Computed values

extra carbon atom in an interstitial position near the SiO₂/SiC(112̄0) boundary (4H polytype), depth 6.3 Å in 4H-SiC (interface 2), coordination 1C+2Si for q = +2, 1C+3Si for q = -2
functional: DFT (r2SCAN)
remark: one site in one model; the same calculation in HSE06 missed its lab check
effective U for charge state +1: 0.60 eV
effective U for charge state 0: 0.85 eV
effective U for charge state -1: 0.34 eV